| crystal | system | theory | remark | result |
|---|---|---|---|---|
| fluorinated monoclinic HfO2(-111), with 18.3 F per nm² | surface Hf atom (bonded to 4 F and 4 O; 2.3 Å below the adsorbate-free surface's top heavy atom) beside intact adsorbed N2H4, coverage 0.76 per nm² | HSE06 ΔSCF on r2SCAN+rVV10 geometries | its lab check passed, but had no case like this; the surface is metastable, as it has a lower form; its calibration, in a metal, may not carry over; a bond of the surface opens; less sure for a transition metal in a compound | EB(Hf 4f7/2) (adsorbate-free surface E_vac = 0, calibrated to one experimental line) 24.86 eV |
| α-cristobalite SiO2(101) with 4.9 single silanols per nm² | Hf atom (in C8H19HfN2O2; bonded to 2 N and 2 O, and to 2 O of the surface) of the adsorbed product of the step O-Hf(NEtMe)3* + AcOH → O-Hf(NEtMe)2(OAc)* + HNEtMe (earlier: Hf(NEtMe)4 binds at O-H and loses NEtMe as HNEtMe), coverage 0.61 per nm² | r2SCAN ΔSCF on r2SCAN+rVV10 geometries | its lab check passed, but had no case like this; its calibration, in a metal, may not carry over; the product may have lower forms; less sure for a transition metal in a compound | EB(Hf 4f7/2) (adsorbate-free surface E_vac = 0, calibrated to one experimental line) 21.13 eV |
| CoSi2(111) (bare, Si-Co-Si termination) | Hf atom (bonded to 4 I, and to Co and 3 Si of the surface) of intact adsorbed HfI4, coverage 0.91 per nm² | r2SCAN ΔSCF on r2SCAN+rVV10 geometries | its lab check passed, but had no case like this; its calibration, in a metal, may not carry over; at best metastable, as a reacted form is lower; less sure for a transition metal in a compound | BE(Hf 4f7/2) relative to the Fermi edge with single-line experimental calibration 15.86 eV |
| β-Si3N4(0001) with 6.0 NH2 and 6.0 NH per nm² | Hf atom (in a molecule with no bond to the surface; bonded to 4 N) of intact adsorbed Hf(NEtMe)4, coverage 0.67 per nm² | r2SCAN ΔSCF on r2SCAN+rVV10 geometries | its lab check passed, but had no case like this; its calibration, in a metal, may not carry over; less sure for a transition metal in a compound | EB(Hf 4f7/2) (adsorbate-free surface E_vac = 0, calibrated to one experimental line) 19.66 eV |
| hydroxylated (-111) face of monoclinic-phase ZrO2 bearing 4.5 bridging OH groups per square nanometer | Hf atom (bonded to 4 O, and to 2 O of the surface) of intact adsorbed Hf(OMe)4, coverage 0.75 per nm² | r2SCAN ΔSCF on r2SCAN+rVV10 geometries | its lab check passed, but had no case like this; its calibration, in a metal, may not carry over; a bond of the surface opens; less sure for a transition metal in a compound | EB(Hf 4f7/2) (adsorbate-free surface E_vac = 0, calibrated to one experimental line) 20.93 eV |
| hydroxylated bixbyite In2O3(111), with 3.4 bridging OH per nm² | Hf atom (in Cl3Hf; bonded to 3 Cl, and to 3 O of the surface) of reacted HfCl4 (split into Cl3Hf (on In and O) and Cl (on In)), coverage 0.56 per nm² | PBEsol ΔSCF on r2SCAN+rVV10 geometries | its lab check passed, but had no case like this; its calibration, in a metal, may not carry over; other products may be lower; less sure for a transition metal in a compound | EB(Hf 4f7/2) (adsorbate-free surface E_vac = 0, calibrated to one experimental line) 20.71 eV |
| AlN(10-10), with one OH on each top Al and one H on each top N | Hf atom (bonded to 4 N, and to O of the surface) of intact adsorbed Hf(NMe2)4, coverage 1.08 per nm² | PBEsol ΔSCF on r2SCAN+rVV10 geometries | its lab check passed, but had no case like this; the surface is metastable, as it has a lower form; its calibration, in a metal, may not carry over; at best metastable, as a reacted form is lower; less sure for a transition metal in a compound | EB(Hf 4f7/2) (adsorbate-free surface E_vac = 0, calibrated to one experimental line) 19.11 eV |
| clean Cu2O(111) slab | Hf atom (bonded to 3 N and 5 C, and to O of the surface) of intact adsorbed HfCp(NMe2)3, coverage 0.81 per nm² | HSE06 ΔSCF on r2SCAN+rVV10 geometries | its lab check passed, but had no case like this; another termination may be more stable; the surface is metastable, as it has a lower form; partly dissociated, with a bond stretched by over 18%; its calibration, in a metal, may not carry over; less sure, as electrons probably drifted into a level that the hole pulls down; less sure for a transition metal in a compound | EB(Hf 4f7/2) (adsorbate-free surface E_vac = 0, calibrated to one experimental line) 21.33 eV |
| GaN(10-10), with one F on each top Ga and one H on each top N | Hf atom (in C8H25HfN4; bonded to 4 N, and to 2 F of the surface) of reacted Hf(NMe2)4 (turned into C8H25HfN4 (with H from the slab, on F)), coverage 1.01 per nm² | r2SCAN ΔSCF on r2SCAN+rVV10 geometries | its lab check passed, but had no case like this; its calibration, in a metal, may not carry over; other products may be lower; less sure for a transition metal in a compound | EB(Hf 4f7/2) (adsorbate-free surface E_vac = 0, calibrated to one experimental line) 21.84 eV |